CaZn2N2 (space group P-3m1) (lattice fixed to that of SrZn2N2) was studied in DFT-PBE (remark: without LO-TO splitting), where its highest optical phonon frequency at Γ equals 382 cm^-1.